Computed values

Formula  System  Method  Remark  Closest nonbonded contact between adsorbate F and surface N [Å]  Largest Δd(F-F) on adsorption [Å]
F2 adsorbed on GaN(0001) with NH2 on 3/4 of the top Ga atoms and NH3 on the remaining 1/4  associative (non-dissociative) adsorption at 0.95 nm⁻²  r²SCAN+rVV10  the slab has an unscreened polarization field; at best metastable, as a reacted form is lower in r2SCAN+rVV10  2.53  0.033